- Mg2Ni3B (R-3m), neutral Ni vacancy, 24-atom cell: r2SCAN+rVV10 density of states within about 0.4 eV of the Fermi energy 0.499 states/eV per atom
- trigonal Ca3CuIn3Si2 (P31m, No. 157), neutral vacancy on the silicon sublattice (V_Si), 27-atom cell: DFT-HSE06 density of states within about 0.4 eV of the Fermi energy 0.233 states/eV per atom
- Nb2GaC MAX phase (P6_3/mmc, No. 194), lead dopant on a niobium site (Pb_Nb), 1 in 16: DFT-HSE06 density of states within about 0.4 eV of the Fermi energy 0.344 states/eV per atom
- orthorhombic BaLaGe2 (Cmcm, No. 63): DFT-PBEsol density of states within about 0.4 eV of the Fermi energy 0.677 states/eV per atom
- AlB2-type ZrB2, rhodium dopant on a zirconium site (Rh_Zr), 1 in 8: DFT-PBEsol density of states within about 0.4 eV of the Fermi energy 0.225 states/eV per atom
- trigonal LaIrSbO6 (P312, No. 149): DFT-PBEsol density of states within about 0.4 eV of the Fermi energy 0.477 states/eV per atom, spin polarisation of the electronic states near the Fermi level -39.83 %, largest atomic spin magnetic moment 0.509 Bohr magnetons
- MgTi4N5 (Immm), neutral Ti-on-Mg antisite, 50-atom cell: DFT-PBEsol density of states within about 0.4 eV of the Fermi energy 0.322 states/eV per atom
- triclinic ordered Ta0.5Nb0.5C (P-1, No. 2), neutral vacancy on the tantalum sublattice (V_Ta) (site 2 of 2), 32-atom cell: DFT-HSE06 density of states within about 0.4 eV of the Fermi energy 0.257 states/eV per atom
- hexagonal Mg6AuBi2 (P-62m, No. 189), neutral magnesium antisite on the bismuth site (Mg_Bi), 27-atom cell: SCAN density of states within about 0.4 eV of the Fermi energy 0.291 states/eV per atom
- rhombohedral Zr4P3S (R-3m, No. 166), neutral vacancy on the phosphorus sublattice (V_P) (site 2 of 2), 32-atom cell: OFR2 density of states within about 0.4 eV of the Fermi energy 0.528 states/eV per atom
- PdAuO2 (P63/mmc), neutral Pd-on-Au antisite, 32-atom cell: rev-vdW-DF2 density of states within about 0.4 eV of the Fermi energy 0.566 states/eV per atom
- tetragonal RhCo6Pt (P4/mmm, No. 123), palladium dopant on a platinum site (Pd_Pt), 1 in 4: BEEF-vdW density of states within about 0.4 eV of the Fermi energy 1.194 states/eV per atom, spin polarisation of the electronic states near the Fermi level -56.18 %, net spin magnetisation per cell 46.02 Bohr magnetons, largest atomic spin magnetic moment 1.767 Bohr magnetons
- tetragonal Ta3W2 (I4/mmm, No. 139), neutral tantalum antisite on the tungsten site (Ta_W), 25-atom cell: DFT-HSE06 density of states within about 0.4 eV of the Fermi energy 0.788 states/eV per atom
- orthorhombic NbTaMo7 (Fmm2, No. 42): BEEF-vdW density of states within about 0.4 eV of the Fermi energy 0.556 states/eV per atom, ΔE_mix vs. I4/mmm NbMo8 and I4/mmm NbTa8 -43.46 meV/atom
- monoclinic ordered BaMg0.5Zn0.5Ge (C2/m, No. 12): DFT-HSE06 density of states within about 0.4 eV of the Fermi energy 0.153 states/eV per atom
- Ta2WMoS8 (P-6m2), Sb substituting for S (site 2 of 4), 3.12% Sb: OFR2 density of states within about 0.4 eV of the Fermi energy 0.439 states/eV per atom